Compound; Space group; Case; Method; Remark; Result; lab value
BiSbTe3; -; Si substituting for Sb (SiSb) in a sheet, biaxial strain ε∥ = +0.8%, Si doping level 25%; PBE; doubtful: the moment doesn't fit the electron count, so bands are partly filled on this k-mesh; "net spin moment of the cell 0.778 μB; largest spin moment on one atom 0.146 μB"; -
NbTaAsP; Pmm2, no. 25; -; MACE-MPA-0 (machine-learned potential); -; bulk modulus 199 GPa; -
Sc2InBN4; Cm, no. 8; (010) surface, 8.6 Å thick film; PBEsol; doubtful: the cells may differ in a second way, such as a distortion that only some of them made, so their differences needn't come from the stated change; surface energy 0.77 J/m2; -
B2CS; R3m, no. 160; (11-20) surface, 8.7 Å thick film; HSE06@PBE; -; ionization energy 5.16 eV; -
MoWC; R3m, no. 160; -; PBE; -; energy of formation -0.08 eV/atom; -
NbTaSc2N4; P-6m2, no. 187; (11-20) surface, 4.6 Å thick film; PBE; -; calculated band gap 0.00 eV; -
Ni4Pd3Pt2Fe3; P2/m, no. 10; -; EAM (force field); -; bulk modulus 171 GPa; -
Mg2AsI; R3m, no. 160; (11-20) surface, 4.5 Å thick film; PET-OMat-S (machine-learned potential); -; surface energy 0.24 J/m2; -
ordered Sn0.5Ge0.5O2; P2_1/c, no. 14; -; PBEsol; -; shortest distance between two atoms 1.871 Å; -
Al3Ga3As3SbP2; P31m, no. 157; Zn substituting for Ga (ZnGa), on 1 of 9 sublattice sites; r²SCAN; -; "lattice constant a 6.932 Å; lattice constant c 6.586 Å; mean distance from the doped site to its 4 nearest neighbours 2.453 Å; change in volume per atom -0.192 %"; -
Sc3GaO6; R-3, no. 148; neutral vacancy on the Sc sublattice (VSc) (site 2 of 2), supercell of 40 atoms; r²SCAN; -; "net spin moment of the cell 3 μB; largest spin moment on one atom 0.686 μB"; -
ordered In0.5Ga0.5N; P4/mmm, no. 123; -; PW91; doubtful: it includes the strain energy of another functional's geometry; energy of mixing from GaN and InN in the Fm-3m structure 104.4 meV/atom; -
MoSi2-type PdZr2; I4/mmm, no. 139; (100) surface, 8.3 Å thick film; r²SCAN; doubtful: it includes the strain energy of another functional's geometry; surface energy 2.01 J/m2; -
Rb2Zr3OF12; R-3m; Tl substituting for Rb (site 3 of 3), 1 in 4; PBEsol; -; "calculated widest gap near the Fermi level 5.291 eV; calculated gap between filled and empty levels 5.291 eV"; -
ScAl5N6; R3; Zn substituting for Sc, 1 in 4; LDA; -; substitution energy 4.76 eV; -
cubic PbF2; -; Ag substituting for Pb (AgPb), on 1 of 8 sublattice sites; LDA; doubtful: it includes the strain energy of another functional's geometry; substitution energy 4.65 eV; -
ZnBeO2; I-42d, no. 122; (110) surface, 9.1 Å thick film; LDA; -; ionization energy 6.76 eV; -
Nb6TaN7; P-6m2, no. 187; -; LDA (VWN); -; calculated gap between filled and empty levels 0.000 eV; -
ZrHfBr3Cl5; P1, no. 1; -; PBE+D3(BJ); -; energy of mixing from HfZrCl8 and HfZrBr8 in the P2 structure 2.505 meV/atom; -
W2RuZr3Si3; Amm2, no. 38; -; PBE; -; net moment 0.01 μB/atom; -
IrPtGe2; Pmn21; (100) surface, 3.7 Å film; PBEsol; -; surface energy 1.25 J/m2; -
SnSSe; P3m1, no. 156; two-dimensional crystal, thickness of 3 layers; PBE+D3(BJ); doubtful; ionization energy 5.90 eV; -
GaInSSe; R3m, no. 160; two-dimensional crystal, thickness of 2 layers; r2SCAN+rVV10; doubtful; ionization energy 5.93 eV; -
M'-TaYO4; P2/c, no. 13; Nb substituting for Ta (NbTa), on 1 of 4 sublattice sites; PBEsol; -; substitution energy 0.44 eV; -
cubic AlAs; -; (110) surface, 10.0 Å thick film; r²SCAN; -; calculated smallest direct gap 1.610 eV; bulk AlAs (F-43m): smallest direct gap = 3.02 eV (300 K)
CdHg2STe2; P3m1; (11-20) surface, 9.1 Å film; PBE; -; ionization energy 5.26 eV; -
SnGe3Si2N8; Pm, no. 6; S substituting for N (SN) (site 7 of 8), on 1 of 16 sublattice sites; r²SCAN; -; "lattice constant a 8.046 Å; lattice constant b 3.134 Å; lattice constant c 7.985 Å; mean distance from the doped site to its 3 nearest neighbours 2.287 Å; change in volume per atom 4.478 %"; -
InGaZnO4; R3m; N substituting for O (next to 3 In and 1 Zn), 25% N; PBE+U; -; "net spin moment of the cell 1 μB; largest spin moment on one atom 0.644 μB"; -
Hf3ZrS8; -; sheet; rev-vdW-DF2; -; hole mass (harmonic mean over directions) 0.256 m_e; -
AuIn4; C2/m; (100) surface, 12.1 Å film; AM05; -; work function 3.86 eV; -
ZnGeN2; R3m, no. 160; (11-20) surface, 9.5 Å thick film; LDA; -; ionization energy 5.66 eV; -
Al3GaCdZnO8; R3m, no. 160; neutral vacancy on the Al sublattice (VAl), 28-atom cell, chemical potentials of the pure elements; SevenNet-0 (machine-learned potential); -; defect formation energy 11.07 eV; -